Simulation summary

Formula; Space group; Case; measured; Functional; Remark; Result
hcp Co; P63/mmc; Fe substituting for Co, under -3% of biaxial strain in the (0001) plane, 6.25% Fe; -; PBE; -; "lattice parameter a 2.413 Å; unit-cell parameter c 4.139 Å; average distance from the dopant site to its 12 nearest neighbors 2.469 Å; relative change in volume per atom 0.798 %"
ordered LuTa0.5Nb0.5O4; P2, #3; -; -; PBEsol; -; ΔE_f -3.28 eV per atom
LiNbO3-type lithium tantalate(11-20) surface; -; thickness t = 7.7 Å; -; PBEsol; -; conduction band minimum below the vacuum level 3.97 eV
dinickel silicide(100) surface; Pnma, #62; thickness t = 7.4 Å; -; PBE; doubtful: it includes the strain energy of another functional's geometry; surface energy γ 1.80 J/m^2
Ag3Ba2LaO7; Pmmm, #47; N_O (site 1 of 4), 14.3% N doping; -; PBE; -; density of states N(E) averaged over approximately E_F ± 0.4 eV 0.444 states/eV per atom
N3TiVZr; P3m1, #156; P_N (next to 3 Ti and 3 V), 1 in every 12 substituted; -; PET-OMAD-S (machine-learned potential); -; energy of substitution 2.40 eV
Co2NiSi6; I4/mmm, #139; -; -; PBEsol; -; mean atomic volume 12.6 Å3/atom
ScCdInO4; R3m; -; -; LDA; -; lowest optical phonon frequency at Γ (imaginary shown as negative) 56.93 cm⁻¹
Zn2GaAl3O8; R-3m; -; -; PBE; -; electron effective mass m* 0.32 m0
chalcopyrite cadmium silicon arsenide; I-42d, #122; -; formation enthalpy = -74.5 kJ/mol; SevenNet-0 (machine-learned potential); -; ΔE_f -0.14 eV per atom
As3Ga4In2P3; Cm, #8; -; -; rSCAN; doubtful: it includes the strain energy of another functional's geometry; ΔE_f -0.43 eV per atom
FeCoNi; Imm2; (100) surface, 3.7 Å film; -; PET-OMat-S (machine-learned potential); -; surface energy γ 2.37 J/m^2
GST124; R3m, #160; 2D sheet, 2 layers thick; -; HSE06; doubtful: the k-points may have missed a band edge, or a crossing of bands; IP 5.47 eV
B2 PdCu; Pm-3m; -; -; PBEsol; -; density of states N(E) averaged over approximately E_F ± 0.4 eV 0.653 states/eV per atom
cubic barium stannate; Pm-3m, #221; -; band gap = 3.1 eV (perovskite); HSE06@PBE; -; calculated E_g 2.13 eV
wurtzite cadmium telluride(11-20) surface; P63mc, #186; thickness t = 9.2 Å; CdTe (cubic, F-43m): electron affinity = 4.28 eV; HSE06; -; conduction band minimum below the vacuum level 3.41 eV